Simulation summary

Within binary-encounter-Bethe (BEB) theory on Hartree-Fock orbitals with an ωB97M-V threshold, gaseous H2CS (name: thioformaldehyde) (remark: not checked against measurements) is found to have an electron ionization (EI) cross-section peak energy of 64 eV.

interstitial O in amorphous In-Ga oxide (In:Ga = 3:1) (at a site where it rests at charge 0 as a peroxide ion, with O bonded to In at 2.23 Å, In at 2.24 Å, and O bonded to In at 2.07 Å, In at 2.17 Å) was studied in HISS (remark: a learned potential made the glass; not checked against measurements, and a related check on crystals missed; a single hole may be bound too weakly; one site in one model), where its (0/−1) acceptor level below the conduction band equals 0.66 eV, its (−1/−2) double acceptor level below the conduction band equals 1.85 eV, its (0/−1) acceptor level above the valence band equals 2.55 eV and its (−1/−2) double acceptor level above the valence band equals 1.36 eV.

Within r²SCAN, a Ga atom (bonded to 4 O at 1.82 to 1.86 Å) in amorphous mixed oxide of indium, gallium and zinc in the atomic proportions 1:1:2 (pristine structure from quench run 2) (remark: such values missed their lab check; a learned potential made the glass) is found to have a C_Q (e²qQ/h) of ⁷¹Ga of 17.6 MHz and a quadrupolar asymmetry of 0.52.

Within HSE06, the Vac_Ge-F_i complex in zinc-blende Si0.5Ge0.5 (chemically ordered alloy, total spin moment of 2 μ_B in the -1 charge state and 1 μ_B in the -2 charge state) (remark: the spin is unsure; such barriers missed their lab check, and real ones can be far lower) is found to have a ΔE_b for electron capture, q = -1 (classical, from potential energy curves along the configuration coordinate) of 0.01 eV, an electron capture barrier from Marcus theory (initial charge state -1) of 0.01 eV and an activation barrier for capture of a hole at charge -2, Marcus model of 1.15 eV.

Within LAK on r²SCAN geometries, an O atom (neighbours Zn at 1.90 Å (which has 4 O), In at 2.12 Å (5 O), In at 2.15 Å (5 O); 2.33 Å from the defect) at interstitial H (charge 0; as H on metal; nearest metals Zn at 1.7 Å, In at 2.4 Å, Zn at 3.0 Å, In at 3.2 Å and Zn at 3.2 Å) in amorphous mixed oxide of indium, gallium and zinc in the atomic proportions 4:2:3 (remark: a learned potential made the glass; the structure isn't a minimum in HSE06; this form is never the stable one in HSE06) is found to have a spin-up minus spin-down s-electron count in the atomic PAW sphere of 0.007 electrons and a p-orbital spin population in the atom's PAW sphere of 0.147 electrons.

Within r²SCAN, an In atom (bonded to 5 O; 4.00 Å from the defect) at an O vacancy holding one H (charge +1; as H on metal; the missing O was bonded to 1 In and 2 Zn; nearest metals Zn at 1.8 Å, In at 2.2 Å, Zn at 2.9 Å, Ga at 3.1 Å and Ga at 3.2 Å) in low-density amorphous InGaZnO4 (5.24 g/cm³) (remark: not checked against measurements; a learned potential made the glass; without the cell's charged background, about 0.2 eV higher per unit of positive charge; with the core hole its sign may differ) is found to have a ΔE_B(In 1s, initial state) with respect to the pristine-film In average of 0.02 eV and a change in the atom's initial-state In 1s binding energy on introducing the defect of -0.02 eV.

A vacancy of Ga next to interstitial H in CuAu-I ordered InGaAs2 [P-4m2] (an ordered alloy, in its lowest form at each charge) was studied in HSE06 (remark: not checked against measurements), where its lowest eigenvalue of the elastic dipole tensor in charge state -2, with the Fermi level at the VBM (positive for lattice expansion) equals -3.7 eV, its middle eigenvalue of the elastic dipole tensor, charge state -2, E_F at the valence band maximum (positive for lattice expansion) equals -3.4 eV and its maximum eigenvalue of the elastic dipole tensor P_ij for q = -2 and E_F = E_VBM (positive = expansive) equals -0.3 eV.

Within RPBE, Σ3 (111)[1-10] symmetric tilt grain boundary of CsCl-structured RuAl with substitutional Cl on Al sites (segregant areal density 1.62 nm^-2) (remark: not checked against measurements) is found to have a segregation energy relative to the equivalent site in bulk RuAl (negative if bound), most stable site of -1.00 eV.